First-principles data

## rutile-type zirconium dioxide, external pressure of 8 GPa
PET-OMat-S (machine-learned potential) results
frequency of the lowest Γ-point optical mode (negative values denote imaginary frequencies): 25.74 cm^-1
Tr(κL)/3 at room temperature: 15.94 W/m-K
κph(300 K) perpendicular to the c axis: 14.12 W/m-K
phonon thermal conductivity along the c-axis at room temperature: 19.56 W/m-K
mean phonon thermal conductivity κph at room temperature, excluding phonon-isotope scattering: 16.12 W/m-K
experimental value: ZrO2 (phase not stated) at ambient pressure: thermal conductivity 0.0195 W/(cm K) (ceramic, 298 K), thermal conductivity 2.1 W/(m K) (ceramic, 298 K), thermal conductivity 2 W/(m K) (273 to 1473 K)

## ordered Mo0.75W0.25O3 in Cm, no. 8, ε_biax = -1.2% in the (001) plane
vdW-DF results
volume per atom: 14.8 Å3/atom

## chalcopyrite BeGeN2, ε_biax = +2.4% in the (001) plane
LDA results
volume per atom: 9.3 Å3/atom

## Cd2 Hg2 Mg2 S1 Te5 in C2, no. 5
r2SCAN results
longitudinal wave velocity of the polycrystalline aggregate: 3.278 km s⁻¹
transverse acoustic velocity vT in polycrystalline form: 1.593 km s⁻¹
Debye temperature from elastic constants: 166.5 K